Computed values

| Formula | Symmetry | measured | Functional | r2SCAN electronic dielectric constant |
|---|---|---|---|---|
| Cd2 Li1 Te4 Y1 | P3m1 | - | DFT (r2SCAN) | 6.76 |
| K2 Se2 Te1 | Cmc21 | - | DFT (r2SCAN) | 7.65 |
| BeAlSnP3 | Imm2 | - | DFT (r2SCAN) | 9.42 |
| N3 P1 Zn2 | Cmc21 | - | DFT (r2SCAN) | 5.01 |
| Al1 Fe1 Ga2 | P-421m | - | DFT (r2SCAN) | 21.35 |
| Al2 As5 Cu1 Si2 | P1 | - | DFT (r2SCAN) | 11.40 |
| Cd1 Ge1 In2 N4 | Pc | - | DFT (r2SCAN) | 7.54 |
| Na2O | Fm-3m | - | DFT (r2SCAN) | 2.85 |
| cesium metavanadate (CsVO3) | Pbcm | - | DFT (r2SCAN) | 3.08 |
| LiZnSiB6 | Cmce | - | DFT (r2SCAN) | 9.54 |
| BaLaMgTaN4 | P21/c | - | DFT (r2SCAN) | 6.17 |
| thallium metaborate (TlBO2) | R-3 | - | DFT (r2SCAN) | 3.87 |
| Ag1 As2 Na1 Th1 | P-3m1 | - | DFT (r2SCAN) | 11.41 |
| YBiO4 | P2/c | - | DFT (r2SCAN) | 5.54 |
| wurtzite-stannite Cu2MgSiSe4 | - | - | DFT (r2SCAN) | 7.04 |
| O6 Pb1 Sn1 Ti2 | R3m | - | DFT (r2SCAN) | 6.70 |
| zinc-blende GaSb | F-43m | electronic permittivity 14.44 (zincblende, 4 K, infrared reflectivity) | DFT (r2SCAN) | 15.73 |
| strontium zinc oxide (SrZnO2) | P3m1 | - | DFT (r2SCAN) | 3.95 |
| Ge3 P4 | I-42m | - | DFT (r2SCAN) | 13.34 |
| Al1 Ga1 Te4 Tl2 | I-42m | - | DFT (r2SCAN) | 10.14 |
| Fe1 Po1 Zr1 | F-43m | - | DFT (r2SCAN) | 20.46 |
| As2 Mg1 O8 Ti1 | Cmm2 | - | DFT (r2SCAN) | 4.74 |
| Cs4 S2 Se1 Te3 | P-1 | - | DFT (r2SCAN) | 5.91 |
| CuZn2GaS4 | P2221 | - | DFT (r2SCAN) | 6.29 |
| Ca1 Co2 Ni1 O6 | C2/m | - | DFT (r2SCAN) | 7.39 |
| RbGeH3 | R3m | - | DFT (r2SCAN) | 4.10 |
| MgTiF6 | R-3 | - | DFT (r2SCAN) | 2.22 |
| forsterite (Mg2SiO4) | Pnma | - | DFT (r2SCAN) | 2.73 |
| K1 O6 V1 W1 | P212121 | - | DFT (r2SCAN) | 4.66 |
| Ca1 O11 V4 | C2/m | - | DFT (r2SCAN) | 3.85 |
| Ge1 In1 S3 | P-31m | - | DFT (r2SCAN) | 6.58 |
| hexagonal YGaO3 | P63cm | - | DFT (r2SCAN) | 3.90 |